Computed values

mBEEF run on La3In2 (Immm) finished: calculated band gap = 0.0 eV
DFT-r2SCAN run on MgSc2Co (P4/mmm), (110) face, slab thickness = 8.8 Å finished: net moment = 0.0 μB per atom